First-principles data

Task: estimate the r2SCAN+rVV10 result for P63/mmc SrIn2P2(0001) on P2/c InNbO4(010).
Answer: work of separation 1.27 J/m², shortest distance across 2.13 Å and interface dipole 0.11 eV

Q: What does r2SCAN+rVV10 with HSE06 band edges give for ErMg (100) (Pm-3m)/La₂O₃ (01-11) (P-3m1) (remark: this method failed a lab check: a barrier's change between two metals on one substrate; 4f levels left out)?
A: The electron barrier is 0.81 eV and the hole barrier is 4.46 eV.

Q: What does r2SCAN+rVV10 give for I-42d SiO2(001) on Im-3m Nb(100) (remark: this method missed its lab check)?
A: The electronic permittivity of the film along the normal is 2.21.

Task: estimate the r2SCAN+rVV10 with HSE06 band edges result for Zr₃Te (110) (I-4)/Si₃Ge (112) (P-4m2) [diamond structure (110)] (remark: this method failed a lab check: a barrier's change between two metals on one substrate).
Answer: electron barrier 0.39 eV and hole barrier 0.43 eV

Q: What does r2SCAN meta-GGA give for a Mo contact to AlGaN₂ (10-10)?
A: The interface energy is 1.93 J/m².

Task: estimate the HSE06+SOC result for the InₓGa₁₋ₓP (x = 0.6875)/InₓGa₁₋ₓP (x = 0.9375) heterojunction, (001) orientation, at the in-plane lattice constant of InP.
Answer: electron barrier from the first layer into the second -0.075 eV, hole barrier from the first layer into the second 0.110 eV, theoretical first layer's gap 1.329 eV and theoretical second layer's gap 1.365 eV

Task: estimate the r2SCAN+rVV10 result for Cu(111) on MoO2(−101) (tugarinovite structure).
Answer: work of separation 1.24 J/m², work of adhesion (at most twice the metal's surface energy) 1.24 J/m², contact angle 109 degrees and spacing 1.53 Å

Task: estimate the r2SCAN with HSE06 band edges result for a FePt₃ contact to ZnO (10-10) (remark: this method failed its lab check).
Answer: electron barrier 0.41 eV and hole barrier 2.09 eV

Task: estimate the r2SCAN+rVV10 result for P213 PdGa(111) on P-3m1 PtS2(0001) (remark: this method failed a lab check: work of separation).
Answer: work of separation 1.20 J/m²

Task: estimate the r2SCAN+rVV10 result for R-3c Ni3C(01-12) on P6/mmm ScB2(10-11).
Answer: work of separation 4.26 J/m², shortest distance across 1.97 Å and contact potential 0.74 eV

Task: estimate the r2SCAN meta-GGA result for VCoSi on GaN(0001).
Answer: interface energy 2.66 J/m²

Q: What does r2SCAN+rVV10 give for P4/mmm MnPd(001) on P-4m2 InGaP2(001) [zincblende (100)] (remark: this method failed a lab check: work of separation)?
A: The work of separation is 2.20 J/m².

Q: What does r2SCAN with HSE06 band edges give for a TaNi₃ contact to Si (001) (remark: this method failed its lab check)?
A: The electron barrier is 0.50 eV and the hole barrier is 0.62 eV.

Task: estimate the a dielectric-dependent hybrid+SOC result for the LaₓY₁₋ₓInO₃ (x = 0.5)/PbHfₓTi₁₋ₓO₃ (x = 0.75) heterojunction, (001) orientation, at the in-plane lattice constant of La₀.₅Y₀.₅InO₃ (remark: this method failed a lab check: barrier for electrons).
Answer: electron barrier from the first layer into the second -0.906 eV

Task: estimate the r2SCAN+rVV10 result for I41md NbP(103) on Cmcm Nb2B3(010).
Answer: work of separation 4.21 J/m², shortest distance across 2.42 Å and contact potential 0.82 eV

Q: What does r2SCAN+rVV10 give for CuAu (101)/VB (111)?
A: The work of separation is 2.90 J/m² and the spacing is 1.87 Å.

Q: What does r2SCAN+rVV10 give for P-4m2 AlInP2(100) [zincblende (110)] on F-43m GaP(110)?
A: The work of separation is 2.18 J/m², the shortest distance across is 2.34 Å and the interface dipole is -0.01 eV.

Q: What does r2SCAN with HSE06 band edges give for a Pt₂Ga₃ contact to InP (001) (remark: this method failed its lab check)?
A: The electron barrier is 0.49 eV and the hole barrier is 0.84 eV.

Q: What does r2SCAN+rVV10 with HSE06 band edges give for ZrSe₃ (001) (P2₁/m) on a HfGeTe₄ (010) (Cmc2₁) substrate?
A: The valence offset (film less substrate) is -1.04 eV and the conduction offset (film less substrate) is -0.75 eV.

Q: What does r2SCAN+rVV10 with HSE06 band edges give for TlBr (110) (Pm-3m) on a La₂O₃ (0001) (P-3m1) substrate?
A: The valence offset (film less substrate) is 0.74 eV and the conduction offset (film less substrate) is -2.69 eV.

Task: estimate the r2SCAN+rVV10 result for Pt3Sn(111) on TaN-ended TaN(11−21) (ε-TaN structure) (remark: this method failed its lab check).
Answer: work of separation 2.97 J/m², work of adhesion (at most twice the metal's surface energy) 2.97 J/m² and contact angle 42 degrees

Task: estimate the r2SCAN+rVV10 result for TiAl (101)/Si₂N₂O (110).
Answer: spacing 1.94 Å

Q: What does a dielectric-dependent hybrid+SOC give for the KTaO₃/PbTiO₃ heterojunction, (001) orientation, at the in-plane lattice constant of SrTiO₃ (remark: this method failed a lab check: barrier for electrons)?
A: The electron barrier from the first layer into the second is -0.133 eV.

Task: estimate the r2SCAN+rVV10 result for monolayer PtSe2 on TaN(110) (remark: the sheet didn't stay whole).
Answer: unrelaxed work of separation 2.985 J/m², spacing 2.291 Å, work function of the contact 4.330 eV and change of vacuum level on adding the sheet 0.678 eV